DFT results

With r²SCAN+rVV10, we obtain for a surface O atom (bonded to Ga and In, and to Zn of the adsorbate; 2.2 Å below the adsorbate-free surface's top heavy atom) beside intact adsorbed ZnCl2 on amorphous InGaZnO4 with 6.9 OH groups/nm² (at a coverage of 0.86/nm²) (remark: one small patch, and a learned potential made the glass; the surface is metastable, as it has a lower form; a bond of the surface opens) an O–Ga bond length of 1.83 Å, an O–In bond length of 2.10 Å and a length of the O-Zn bond to the adsorbed species of 1.93 Å.